DFT results

LAK on r2SCAN geometries predicts that an O atom (neighbours Zn at 1.91 Å (which has 3 O), In at 2.06 Å (4 O), In at 2.29 Å (6 O); 1.98 Å from the defect) with the most spin in its sphere at an O vacancy holding one H (charge 0; as H on metal; the missing O was bonded to 1 In and 2 Zn; nearest metals Zn at 1.8 Å, In at 1.9 Å, Zn at 2.1 Å, Zn at 2.5 Å and Zn at 3.2 Å) in a-InGaZnO4 at a low density of 5.24 g/cm³ (remark: not checked against measurements; a learned potential made the glass; this form is never the stable one in HSE06) has an A_iso(¹⁷O) of -74.0 MHz, a ¹⁷O hyperfine coupling Axx (smallest-magnitude principal value) of -52.0 MHz, a principal value of A(¹⁷O) with the second-largest magnitude of -53.0 MHz and a principal ¹⁷O hyperfine coupling constant of largest magnitude of -118 MHz.

LAK on r2SCAN geometries predicts that an O atom (neighbours Ga at 1.85 Å (which has 4 O), Zn at 1.93 Å (4 O), Zn at 1.98 Å (5 O); 2.59 Å from the defect) at interstitial H (charge 0; as H on metal; nearest metals Zn at 1.7 Å, Ga at 2.3 Å, Ga at 2.6 Å, Ga at 2.9 Å and Ga at 3.0 Å) in a-InGaZnO (In:Ga:Zn = 1:2:1) (remark: a learned potential made the glass; this form is never the stable one in HSE06) has an A_iso(¹⁷O) of -20.8 MHz, a ¹⁷O hyperfine coupling Axx (smallest-magnitude principal value) of -6.0 MHz, a principal value of A(¹⁷O) with the second-largest magnitude of -6.3 MHz and a principal ¹⁷O hyperfine coupling constant of largest magnitude of -50.3 MHz.

HSE06 on r2SCAN geometries predicts that an O atom (neighbours Ga at 1.86 Å (which has 4 O), Zn at 1.96 Å (4 O), In at 2.15 Å (3 O); 4.35 Å from the defect) at an O vacancy holding one H (charge 0; as H on metal; the missing O was bonded to 1 In, 1 Ga and 2 Zn; nearest metals Ga at 1.8 Å, Zn at 2.3 Å, In at 2.5 Å, Zn at 2.5 Å and Ga at 3.4 Å) in a-InGaZnO (In:Ga:Zn = 1:1:2) (remark: not checked against measurements; a learned potential made the glass; this form is never the stable one in HSE06) has an A_iso(¹⁷O) of -47.3 MHz, a ¹⁷O hyperfine coupling Axx (smallest-magnitude principal value) of -34.5 MHz, a principal value of A(¹⁷O) with the second-largest magnitude of -34.9 MHz and a principal ¹⁷O hyperfine coupling constant of largest magnitude of -72.5 MHz.

r2SCAN gives an O atom (neighbours Ga at 1.85 Å (which has 4 O), Ga at 1.88 Å (5 O), Ga at 1.93 Å (3 O); 3.13 Å from the defect) at an O vacancy holding one H (charge 0; as H on metal; the missing O was bonded to 3 Ga; nearest metals Ga at 1.8 Å, Ga at 2.2 Å, Ga at 2.2 Å, Ga at 3.0 Å and Ga at 3.2 Å) in amorphous Ga2O3 (remark: not checked against measurements; a learned potential made the glass; this form is never the stable one in HSE06) an A_iso(¹⁷O) of -97.0 MHz, a ¹⁷O hyperfine coupling Axx (smallest-magnitude principal value) of -84.0 MHz, a principal value of A(¹⁷O) with the second-largest magnitude of -84.0 MHz and a principal ¹⁷O hyperfine coupling constant of largest magnitude of -123 MHz.